DFT results

SnCdGe2Cl8 (P-1, no. 2) by r2SCAN+rVV10 shifted to the HSE06 gap → direct absorption onset at α = 1 μm⁻¹ 3.67 eV, computed excess of the optical onset over the energy gap 0.33 eV, direct absorption onset at α = 10 μm⁻¹ 3.91 eV, linear absorption coefficient (direct transitions, 589 nm) 0.00 per μm, ideal solar cell efficiency for a 0.5 μm thick absorber with direct absorption only 0.6 %
BaCrF4 (C2/m) by r2SCAN+U shifted to the HSE06 gap → direct absorption onset at α = 1 μm⁻¹ 4.93 eV, computed excess of the optical onset over the energy gap 0.66 eV, direct absorption onset at α = 10 μm⁻¹ 6.56 eV, linear absorption coefficient (direct transitions, 589 nm) 0.00 per μm, ideal solar cell efficiency for a 0.5 μm thick absorber with direct absorption only 0.0 %
HgKSbS3 (C2/c, no. 15) by r2SCAN+rVV10 shifted to the HSE06 gap → direct absorption onset at α = 1 μm⁻¹ 2.82 eV, computed excess of the optical onset over the energy gap 0.26 eV, direct absorption onset at α = 10 μm⁻¹ 3.15 eV, linear absorption coefficient (direct transitions, 589 nm) 0.00 per μm, ideal solar cell efficiency for a 0.5 μm thick absorber with direct absorption only 6.1 %
AsOCl (P21/c, no. 14) by r2SCAN+rVV10 shifted to the HSE06 gap → direct absorption onset at α = 1 μm⁻¹ 3.65 eV, computed excess of the optical onset over the energy gap 0.16 eV, direct absorption onset at α = 10 μm⁻¹ 3.74 eV, linear absorption coefficient (direct transitions, 589 nm) 0.00 per μm, ideal solar cell efficiency for a 0.5 μm thick absorber with direct absorption only 0.7 %
TlNaSO4 (P31c, no. 159) by r2SCAN shifted to the HSE06 gap → direct absorption onset at α = 1 μm⁻¹ 5.88 eV, computed excess of the optical onset over the energy gap 0.26 eV, direct absorption onset at α = 10 μm⁻¹ 6.17 eV, linear absorption coefficient (direct transitions, 589 nm) 0.00 per μm, ideal solar cell efficiency for a 0.5 μm thick absorber with direct absorption only 0.0 %
SnAuLa3S7 (P63, no. 173) by r2SCAN shifted to the HSE06 gap → direct absorption onset at α = 1 μm⁻¹ 3.12 eV, computed excess of the optical onset over the energy gap 0.33 eV, direct absorption onset at α = 10 μm⁻¹ 3.41 eV, linear absorption coefficient (direct transitions, 589 nm) 0.00 per μm, ideal solar cell efficiency for a 0.5 μm thick absorber with direct absorption only 3.2 %
NaSr3UO6 (R-3c) by r2SCAN+U shifted to the HSE06 gap → direct absorption onset at α = 1 μm⁻¹ 5.71 eV, computed excess of the optical onset over the energy gap 1.66 eV, direct absorption onset at α = 10 μm⁻¹ 5.91 eV, linear absorption coefficient (direct transitions, 589 nm) 0.00 per μm, ideal solar cell efficiency for a 0.5 μm thick absorber with direct absorption only 0.0 %
MnLuKS3 (Cmcm, no. 63) by r2SCAN shifted to the HSE06 gap → direct absorption onset at α = 1 μm⁻¹ 3.44 eV, computed excess of the optical onset over the energy gap 0.20 eV, direct absorption onset at α = 10 μm⁻¹ 3.56 eV, linear absorption coefficient (direct transitions, 589 nm) 0.00 per μm, ideal solar cell efficiency for a 0.5 μm thick absorber with direct absorption only 1.6 %